[r2SCANh] ordered Ag2GeTe0.25SeS1.75 (space group P1): calculated E_g (with SOC) = 1.29 eV, calculated density = 5.22 g/cm^3, E_hull (compound itself excluded from the hull) = 21 meV per atom
[HSEsol] Ag8Mg16Al7AsTe32 (space group I-42m): calculated E_g (with SOC) = 1.87 eV, calculated density = 4.59 g/cm^3, E_hull (compound itself excluded from the hull) = 22 meV per atom
[r2SCANh] LuGa15As12P4 (space group R3m): calculated E_g (with SOC) = 1.72 eV, calculated density = 5.18 g/cm^3, E_hull (compound itself excluded from the hull) = 70 meV per atom
[r2SCANh] CaZn7Sn16O40 (space group Fmm2): calculated E_g (with SOC) = 2.68 eV, calculated density = 6.02 g/cm^3, E_hull (compound itself excluded from the hull) = 91 meV per atom
[HSE06] ordered Ba3Sn0.875Si0.125O5 (space group I-4m2): calculated E_g (with SOC) = 3.11 eV, calculated density = 6.05 g/cm^3, E_hull (compound itself excluded from the hull) = 95 meV per atom
[HSEsol] PbCd23Be6Se30 (space group P1): calculated E_g (with SOC) = 1.34 eV, calculated density = 5.68 g/cm^3, E_hull (compound itself excluded from the hull) = 34 meV per atom
[r2SCANh] ordered Ba0.125Ca0.875Nb2O4 (space group Cm): calculated E_g (with SOC) = 1.99 eV, calculated density = 5.63 g/cm^3, E_hull (compound itself excluded from the hull) = 15 meV per atom
[HSE06] Pb7Ti8GeO32 (space group Fmm2): calculated E_g (with SOC) = 2.74 eV, calculated density = 7.15 g/cm^3, E_hull (compound itself excluded from the hull) = 102 meV per atom
[r2SCANh] Cu9Al27SbAs17Se18 (space group Pmm2): calculated E_g (with SOC) = 1.94 eV, calculated density = 4.25 g/cm^3, E_hull (compound itself excluded from the hull) = 17 meV per atom
[r2SCANh] LiAg7Zn16Al8O32 (space group I-42m): calculated E_g (with SOC) = 1.72 eV, calculated density = 5.53 g/cm^3, E_hull (compound itself excluded from the hull) = 82 meV per atom
[HSE06] Gd8Nb7O28(PO4) (space group C2): calculated E_g (with SOC) = 5.37 eV
[HSE06] Na24LaEr7Br48 (space group P-1) (remark: 4f levels left out): calculated E_g (with SOC) = 5.35 eV
[r2SCANh] KAg7Al8O16 (space group P1): calculated E_g (with SOC) = 2.34 eV, calculated density = 5.12 g/cm^3, E_hull (compound itself excluded from the hull) = 67 meV per atom
[HSE06] Sr4AlTi2NbO12 (space group I4/mmm): calculated E_g (with SOC) = 3.45 eV
[r2SCANh] ordered Sn0.9375Si0.0625S2 (space group R-3m): calculated E_g (with SOC) = 2.03 eV, calculated density = 4.23 g/cm^3, E_hull (compound itself excluded from the hull) = 21 meV per atom
[HSE06+D3] Hg2Ga(BC4N4)3(CN)4 (space group P3m1): calculated E_g (with SOC) = 6.06 eV, calculated density = 2.29 g/cm^3, E_hull (compound itself excluded from the hull) = 711 meV per atom
[HSE06] Pb15MgZr16O48 (space group Imm2): calculated E_g (with SOC) = 3.75 eV, calculated density = 7.70 g/cm^3
[r2SCANh] ordered In0.125Al1.875CS (space group C2): calculated E_g (with SOC) = 2.59 eV, calculated density = 2.93 g/cm^3, E_hull (compound itself excluded from the hull) = 37 meV per atom
[HSE06] CaMg15Nb32O96 (space group C2): calculated E_g (with SOC) = 5.22 eV
[r2SCANh] Mg16In8AsP7N32 (space group Cm): calculated E_g (with SOC) = 3.11 eV, calculated density = 4.46 g/cm^3, E_hull (compound itself excluded from the hull) = 7 meV per atom
[HSE06] BaSr15O16 (space group Im-3m): calculated E_g (with SOC) = 4.48 eV
[HSEsol] Bi17Sc6SbO36 (space group P1): calculated E_g (with SOC) = 3.13 eV, calculated density = 7.98 g/cm^3, E_hull (compound itself excluded from the hull) = 77 meV per atom
[r2SCANh] Bi3Nb12SbO36 (space group Cm): calculated E_g (with SOC) = 3.21 eV, calculated density = 5.91 g/cm^3, E_hull (compound itself excluded from the hull) = 19 meV per atom
[r2SCANh] Sc18Mo2SeO36 (space group P-3): calculated E_g (with SOC) = 3.62 eV, calculated density = 4.34 g/cm^3, E_hull (compound itself excluded from the hull) = 11 meV per atom